Computed values

SevenNet-0 (machine-learned potential) predicts that PtNi (No. 166) (+1% biaxial strain in the (0001) plane) has an E(ε) − E(0) of 3.597 meV atom⁻¹ and a mean biaxial stress (tension positive) of 4.155 GPa. SevenNet-l3i5 (machine-learned potential) gives ZnCdTe2 (No. 160) (+1.12% shear strain between [1-100] and [11-20]) an E(ε) − E(0) of 0.221 meV atom⁻¹ and a shear stress component of 0.192 GPa. PET-OMAD-S (machine-learned potential) gives zinc blende SiGe (No. 216) (+2.4% biaxial strain in the (110) plane, other dimensions held) an E(ε) − E(0) of 13.38 meV atom⁻¹ and a mean biaxial stress (tension positive) of 4.038 GPa. PET-OMat-S (machine-learned potential) predicts that a 2D sheet of GaS (+2.4% biaxial strain in its plane) has an E(ε) − E(0) of 9.753 meV atom⁻¹ and an average in-plane stress (tensile positive) of 2.132 N/m. DFT-LDA gives Cu2TlSe2O10 (C2/m) (-3% biaxial strain in the (001) plane) an E(ε) − E(0) of 3.795 meV atom⁻¹ and a mean biaxial stress (tension positive) of -1.613 GPa. MACE-MPA-0 (machine-learned potential) predicts that PtZrSi (No. 62) (+3% biaxial strain in the (001) plane, other dimensions held) has an E(ε) − E(0) of 35.25 meV atom⁻¹ and a mean biaxial stress (tension positive) of 10.21 GPa. PET-OMat-S (machine-learned potential) predicts that NbZr2Hf2C3N2 (No. 44) (-1.5% biaxial strain in the (100) plane) has an E(ε) − E(0) of 9.238 meV atom⁻¹ and a mean biaxial stress (tension positive) of -8.250 GPa. GFN1-xTB (tight binding) gives AlGa3In4N8 (No. 6) (+4.5% shear strain between [001] and [010]) an E(ε) − E(0) of 2.759 meV atom⁻¹ and a shear stress component of 1.318 GPa. DFT (PBE) gives GaIn3P3As (No. 160) (+2% biaxial strain in the (0001) plane) an E(ε) − E(0) of 7.713 meV atom⁻¹ and a mean biaxial stress (tension positive) of 2.314 GPa. PET-OMat-S (machine-learned potential) predicts that MnS (No. 119) (-2.25% biaxial strain in the (001) plane) (remark: doubtful) has an E(ε) − E(0) of 3.321 meV atom⁻¹ and a mean biaxial stress (tension positive) of -1.048 GPa. MACE-MPA-0+D3(BJ) (machine-learned potential) predicts that a 2D sheet of ZrHfS4 (+0.75% biaxial strain in its plane) has an E(ε) − E(0) of 1.337 meV atom⁻¹ and an average in-plane stress (tensile positive) of 0.734 N/m. DFT (PBEsol) predicts that Ge3Si11 (R3m) (+0.5% uniaxial strain along [0001]) has an E(ε) − E(0) of 0.241 meV atom⁻¹ and a uniaxial stress (+ tensile, − compressive) of 0.779 GPa.